DFT results

Calculations on a Re substitutional on Al in nickel monoaluminide (Pm3̄m, no. 221) with r²SCAN (remark: not checked against measurements; it's magnetic in only some functionals) yield a relative formation energy of Re (most stable site = 0) under extreme Ni-rich conditions, at which a native defect forms at no energy cost of 0.01 eV, a relative formation energy of Re (most stable site = 0) under extreme Al-rich conditions, at which a native defect forms at no energy cost of 2.06 eV and a relative formation energy of Re (most stable site = 0) at chemical potentials midway between the two limits of 1.03 eV.